First-principles data

[r2SCAN-D4//ωB97X-D3(BJ)] gas-phase dissociative ionization e⁻ + nPrNH2 → nPr + NH2⁺ + 2 e⁻, parent molecule: propylamine: Eth (thermochemical, 0 K) = 14.33 eV
[PBE0-D3(BJ)//ωB97X-D3(BJ)] gas-phase ion-pair formation e⁻ + SeCl(OMe) → SeCl⁻ + OCH3⁺ (rearranged) + e⁻ (remark: not checked against measurements): Eth (thermochemical, 0 K) = 7.21 eV
[ωB97M-V//ωB97X-D3(BJ)] the gas-phase dissociative electron attachment e⁻ + MoO2Cl(OiPr) → MoOCl(OiPr)⁻ + O (remark: not checked against measurements): Eth (thermochemical, 0 K) = 4.46 eV
[r2SCAN-D4//ωB97X-D3(BJ)] gas-phase dissociative ionization e⁻ + SnCl3(SMe) → SnCl3⁺ + SMe + 2 e⁻ (remark: not checked against measurements): Eth (thermochemical, 0 K) = 11.35 eV
[r2SCAN-D4//ωB97X-D3(BJ)] the gas-phase dissociative ionization e⁻ + MoO2EtCl → MoO2Et + Cl⁺ + 2 e⁻ (remark: not checked against measurements): Eth (thermochemical, 0 K) = 17.43 eV
[ωB97M-V//ωB97X-D3(BJ)] dissociative electron attachment to gas-phase TaF5(PH3) yielding F⁻ and TaF4(PH3) (remark: not checked against measurements): Eth (thermochemical, 0 K) = 2.80 eV
[B2GP-PLYP-D3(BJ)//ωB97X-D3(BJ)] gas-phase dissociative ionization e⁻ + InMe2(NEtMe) → InMe(NEtMe)⁺ + CH3 + 2 e⁻ (remark: not checked against measurements): Eth (thermochemical, 0 K) = 8.50 eV
[B2GP-PLYP-D3(BJ)//ωB97X-D3(BJ)] dissociative electron attachment to gas-phase BH2Br yielding Br⁻ and BH2 (remark: not checked against measurements): Eth (thermochemical, 0 K) = 1.23 eV
[PBE0-D3(BJ)//ωB97X-D3(BJ)] dissociative electron attachment to gas-phase Sn(GeH3)Cl3 producing SnCl3⁻ and GeH3 (remark: not checked against measurements): Eth (thermochemical, 0 K) = -1.38 eV
[r2SCAN-D4//ωB97X-D3(BJ)] gas-phase ion-pair dissociation e⁻ + RhHCl → RhCl⁺ + H⁻ + e⁻ (remark: not checked against measurements): Eth (thermochemical, 0 K) = 10.77 eV
[ωB97M-V//ωB97X-D3(BJ)] the gas-phase dissociative ionization e⁻ + SeO2Cl → SeOCl + O⁺ + 2 e⁻ (remark: not checked against measurements): Eth (thermochemical, 0 K) = 16.07 eV
[ωB97M-V//ωB97X-D3(BJ)] gas-phase dissociative ionization e⁻ + 1-C4F8 → CF3CF2CFCF + F⁺ + 2 e⁻, parent molecule: octafluoro-1-butene: Eth (thermochemical, 0 K) = 22.92 eV